Calculations on GeSi2C2Sn in I-4m2 with DFT-PBE yield a lattice parameter a of 3.519 Å and a cell length c of 15.33 Å.